Computed values

cubic K3Bi in Fm-3m, neutral V_Bi, 32-atom supercell | PBEsol | total magnetization of the cell 0.991 Bohr magnetons | maximum local spin moment 0.030 Bohr magnetons
cesium sodium chromium fluoride Cs2NaCrF6 in Fm-3m, neutral V_Cr, 40-atom supercell | TM | total magnetization of the cell 6 Bohr magnetons | maximum local spin moment 2.001 Bohr magnetons
CaB2GeO6 in R-3, In_Ge, on 1 of 4 sublattice sites | r2SCAN+rVV10 | total magnetization of the cell 1 Bohr magnetons | maximum local spin moment 0.068 Bohr magnetons
Mg3ZnGe2O8 in R-3m, In substituting for Ge, 1 in 4 | r2SCAN | total magnetization of the cell 0.999 Bohr magnetons | maximum local spin moment 0.191 Bohr magnetons
Sc4N2Se3 in C2/m, neutral V_Sc (3-fold site), 27-atom supercell | MS-PBEl | total magnetization of the cell 3.002 Bohr magnetons | maximum local spin moment 0.504 Bohr magnetons
beta-TaNO, Lu_Ta, 25% Lu substitution | SOGGA (remark: doubtful) | total magnetization of the cell 0.394 Bohr magnetons | maximum local spin moment 0.114 Bohr magnetons
tetragonal scheelite BiVO4 in I41/a, Co substituting for Bi, 1 in 4 | r2SCAN | total magnetization of the cell 4 Bohr magnetons | maximum local spin moment 2.906 Bohr magnetons
TiSi7C8 in Cm, B_C (site 6 of 8), on 1 of 16 sublattice sites | vdW-DF-C09 | total magnetization of the cell 1 Bohr magnetons | maximum local spin moment 0.322 Bohr magnetons
Co7Ge3Si in P3m1, Fe_Co (next to 6 Co, 2 Ge and 3 Si), on 1 of 21 sublattice sites | r2SCAN+rVV10 | total magnetization of the cell 19.91 Bohr magnetons | maximum local spin moment 2.345 Bohr magnetons
V2O5 in P21/c, N substituting for O (site 3 of 3), 10% N | rVV10 | total magnetization of the cell 1 Bohr magnetons | maximum local spin moment 0.534 Bohr magnetons
GaAlTeS in P3m1, Sb substituting for Te, 1 in 9 | r2SCAN+rVV10 (remark: doubtful: the moment doesn't fit the electron count, so bands are partly filled on this k-mesh) | total magnetization of the cell 0.556 Bohr magnetons | maximum local spin moment 0.089 Bohr magnetons
barium lanthanum tantalum oxide Ba2LaTaO6 in R-3, Sc_Ba, on 1 of 8 sublattice sites | PBEsol+SOC | total magnetization of the cell 0.984 Bohr magnetons | maximum local spin moment 0.370 Bohr magnetons | max. abs. orbital moment on a single atom 0.002 Bohr magnetons
BaH2O7Cl2 in C2/c, P_O (site 4 of 4), on 1 of 14 sublattice sites | PBEsol+SOC | total magnetization of the cell 1 Bohr magnetons | maximum local spin moment 0.365 Bohr magnetons | max. abs. orbital moment on a single atom 0.003 Bohr magnetons
magnesium cadmium telluride Mg2Cd5Te7 in R3m, Sb_Te (site 6 of 7), on 1 of 21 sublattice sites | r2SCAN (remark: doubtful: the moment doesn't fit the electron count, so bands are partly filled on this k-mesh) | total magnetization of the cell 0.556 Bohr magnetons | maximum local spin moment 0.123 Bohr magnetons
Ga6AlPAs6 in R3m, neutral Cu_i, 42-atom supercell | HISS (remark: doubtful) | total magnetization of the cell 0.500 Bohr magnetons | maximum local spin moment 0.043 Bohr magnetons
Li2CaHfF8 in I-4, Se substituting for F (next to 1 Hf and 1 Li), 1 in 32 | r2SCAN | total magnetization of the cell 1 Bohr magnetons | maximum local spin moment 0.539 Bohr magnetons
WMo3Se7Te in P3m1, Bi_W, on 1 of 4 sublattice sites | r2SCAN+D3(BJ) (remark: doubtful: the moment doesn't fit the electron count, so bands are partly filled on this k-mesh) | total magnetization of the cell 0.778 Bohr magnetons | maximum local spin moment 0.165 Bohr magnetons
wolframite-type MgWO4 in P2/c, Br substituting for O (next to 1 W), 1 in 16 | r2SCAN | total magnetization of the cell 1 Bohr magnetons
In4ClI3 in Cmmm, Cd substituting for In (next to 1 Cl and 5 I), 1 in 16 | r2SCAN | total magnetization of the cell 1 Bohr magnetons | maximum local spin moment 0.332 Bohr magnetons
LiBaBO3 in P21/c, Mn substituting for Li, 1 in 4 | PBEsol+U | total magnetization of the cell 4 Bohr magnetons | maximum local spin moment 4.356 Bohr magnetons
ferroelectric LiNbO3, Ga_Nb, on 1 of 8 sublattice sites | PBEsol | total magnetization of the cell 2 Bohr magnetons | maximum local spin moment 0.449 Bohr magnetons
strontium yttrium oxide SrY2O4 in I41/amd, Na_Sr, on 1 of 4 sublattice sites | PBEsol | total magnetization of the cell 0.959 Bohr magnetons | maximum local spin moment 0.094 Bohr magnetons
orthorhombic SrSnO3 in Pnma, Al substituting for Sn, 1 in 8 | PBEsol (remark: doubtful: the moment doesn't fit the electron count, so bands are partly filled on this k-mesh) | total magnetization of the cell 0.768 Bohr magnetons | maximum local spin moment 0.114 Bohr magnetons
strontium calcium manganese selenide SrCaMnSe3 in Cmcm, Cl_Se (6-fold site), on 1 of 18 sublattice sites | PBEsol (remark: not the ground state) | total magnetization of the cell 29 Bohr magnetons | maximum local spin moment 4.015 Bohr magnetons